Simulation summary

With hybrid DFT (HSE06), we obtain for the (11-20) surface of SrCuGe (P-6m2) (10.4 Å film) a computed band gap of 0.00 eV. In the lab, bulk AuSn (B8_1, P63/mmc) shows a band gap of 0 eV (a metal, no gap). With WC, we obtain for a tetragonal AuSn(110) slab (P4/mmm) (9.7 Å slab) a computed band gap of 0.00 eV. Calculations on an orthorhombic Ti<sub>3</sub>MoPt(001) slab (Cmcm) (6.6 Å slab) with hybrid DFT (HSE06) yield a computed band gap of 0.00 eV. Calculations on the (10-10) surface of Sr6Rh2Ag (P-31m) (12.7 Å film) with hybrid DFT (HSE06) yield a computed band gap of 0.00 eV. With DFT (LDA), we obtain for trigonal MoMnGaC (P-3m1) a computed band gap of 0.00 eV. With r2SCAN+rVV10, we obtain for orthorhombic NbRhNi<sub>2</sub> (Pmmn) a computed band gap of 0.00 eV. Calculations on a tetragonal YTaGe(100) slab (P4/nmm) (10.0 Å slab) with DFT (LDA) yield a computed band gap of 0.00 eV. With DFT-PBEsol, we obtain for a tetragonal CaIrSn<sub>3</sub>(100) slab (I4mm) (4.7 Å slab) a computed band gap of 0.00 eV.